Computed values

According to DFT-PBEsol, the (001) surface of Tm-Co-In compound Tm2CoIn8 (#123) (ISPIN = 1) has a specific surface energy of 0.92 J/m^2.
At the DFT-r2SCAN level, the (70-71) surface of W-Mo compound W6Mo (#148) shows a specific surface energy of 3.63 J/m^2.
At the DFT-r2SCAN level, the (131) surface of Na-Zn-Al compound NaZn2Al4 (#65) shows a specific surface energy of 0.70 J/m^2.
According to DFT-r2SCAN, the (010) surface of Rb-Na-Hg compound RbNa3Hg4 (#51) has a specific surface energy of 0.25 J/m^2.
According to DFT-r2SCAN, the (20-21) surface of zirconium nitride Zr6N (#162) has a specific surface energy of 1.93 J/m^2.
At the DFT-r2SCAN level, the (331) surface of rhodium copper boride RhCuB (#43) shows a specific surface energy of 1.85 J/m^2.
According to r²SCAN+rVV10, the (102) surface of silver cadmium tin telluride Ag2CdSnTe4 (#121) has a specific surface energy of 0.41 J/m^2.
At the DFT-r2SCAN level, the (001) surface of strontium magnesium tin nitride SrMg3SnN4 (#8) (remark: may be polar) shows a specific surface energy of 1.35 J/m^2.
According to DFT-r2SCAN, the (211) surface of Ho-Tl compound HoTl (#221) has a specific surface energy of 0.94 J/m^2.
At the DFT-r2SCAN level, the (100) surface of scandium titanium nitride ScTi3N4 (#221) shows a specific surface energy of 1.38 J/m^2.
At the DFT-r2SCAN level, the (101) defect chalcopyrite zinc indium selenide surface (remark: may be polar) shows a specific surface energy of 0.45 J/m^2.
At the DFT-r2SCAN level, the (110) surface of Er-Pt-Cd compound Er4PtCd (#216) shows a specific surface energy of 1.25 J/m^2.
According to r²SCAN+rVV10, the (201) surface of antimony tritelluride (Sb2Te3) (#62) has a specific surface energy of 0.23 J/m^2.
According to DFT-r2SCAN, the (010) surface of BiMg2GaN4 (Pmn21) has a specific surface energy of 1.27 J/m^2.
According to DFT-r2SCAN, the (221) surface of V-Co-Ni compound V6CoNi (#200) (ISPIN = 1) has a specific surface energy of 3.21 J/m^2.
At the DFT-r2SCAN level, the (110) surface of Sc4C5 (Pbam) shows a specific surface energy of 1.43 J/m^2.
According to r²SCAN+rVV10, the (001) Ga4SiSb2Te surface (#121) has a specific surface energy of 0.87 J/m^2.
At the DFT-r2SCAN level, the (0001) hexagonal dilithium peroxide surface (#194) shows a specific surface energy of 0.97 J/m^2.
At the DFT-r2SCAN level, the (105) surface of magnesium zirconium nitride MgZrN2 (#141) shows a specific surface energy of 1.62 J/m^2.
According to DFT-r2SCAN, the (100) surface of Ba4Ta25O40 (P2/m) has a specific surface energy of 1.09 J/m^2.
According to DFT-r2SCAN, the (11-20) C40 titanium disilicide surface (#180) has a specific surface energy of 1.86 J/m^2.
According to DFT-r2SCAN, the (101) surface of Ra2Sn (Pnma) (remark: may be polar) has a specific surface energy of 0.50 J/m^2.
According to DFT-r2SCAN, the (100) surface of NdPd2Sn2 (P4/nmm) has a specific surface energy of 1.03 J/m^2.
At the DFT-r2SCAN level, the (001) HgGe(PO4)2 surface (#12) shows a specific surface energy of 0.68 J/m^2.
At the r²SCAN+rVV10 level, the (211) kesterite Cu2BeSnS4 surface (remark: may be polar) shows a specific surface energy of 0.78 J/m^2.
At the DFT-r2SCAN level, the (010) surface of BaZn2O3 (Pna21) shows a specific surface energy of 0.85 J/m^2.
According to DFT-r2SCAN, the (110) tetragonal double perovskite Sr2GaSbO6 surface has a specific surface energy of 1.35 J/m^2.
According to DFT-r2SCAN, the (100) surface of tantalum niobium oxide TaNbO5 (#62) has a specific surface energy of 0.67 J/m^2.
According to DFT-r2SCAN, the (110) surface of yttrium gallium nitride Y3GaN (#221) has a specific surface energy of 1.34 J/m^2.
According to DFT-r2SCAN, the (100) surface of Fe-Rh compound Fe7Rh (#229) has a specific surface energy of 2.48 J/m^2.
At the DFT-r2SCAN level, the (111) surface of MgSiO3 (Pbcn) shows a specific surface energy of 1.36 J/m^2.
At the DFT-r2SCAN level, the (110) surface of hafnium titanium oxide HfTi2O6 (#12) (remark: perhaps lowered by a distortion) shows a specific surface energy of 0.91 J/m^2.